Computed values

A P atom (bonded to 4 Cu of the surface) of reacted PCl3 (split into P (on Cu) and 3 × Cl (on Cu)) on pristine copper (111) substrate (coverage 1.14 per nm²) was studied in r2SCAN+rVV10 (remark: other products may be lower), where its shortest adsorbate–surface P–Cu distance equals 2.16 angstrom, its largest P(adsorbate)–Cu(surface) bond distance equals 2.65 angstrom and its perpendicular height above the outermost heavy atom of the adsorbate-free substrate equals 1.6 angstrom.